First-principles data

r2SCAN+rVV10 gives a vacuum-separated HfO2 (011) slab containing 8 cation planes and constructed from the non-centrosymmetric orthorhombic structure (space group Pca2_1) (polar axis c, with 2 × (O replaced by 2 F) on each face per 37 Å² cell) (remark: not checked against measurements; rough) an energy of a triplet state above the singlet of 5.0 eV.
r2SCAN+rVV10 gives an isolated ZnO(110) slab of 5 cation planes built from the B1 (Fm-3m) phase (bare) (remark: not checked against measurements; unsure, as the film's gap is nearly or fully closed in r2SCAN+rVV10; rough) an energy of a triplet state above the singlet of 2.4 eV.